Simulation summary

BaSrO2 (space group R-3m)
functional: HISS
calculated bandgap energy E_g from HISS: 4.65 eV
calculated excess of the smallest direct bandgap over the fundamental bandgap at the HISS level: 0.00 eV